Computed values

hexagonal La2O3, substitutional Zn impurity at the La site, charge 0, spin 1/2, about Cs symmetry, nucleus: La with 7 O at 2.32 to 2.84 Å, 5.28 Å from the atom with the most spin, mean of 2 alike; PBEsol on HSE06 geometries (remark: a lower, rearranged state exists; the isotropic part lacks core polarization); isotropic ¹³⁹La hyperfine coupling a: -0.65 MHz; axial ¹³⁹La hyperfine coupling b (A∥ = a + 2b): 3.44 MHz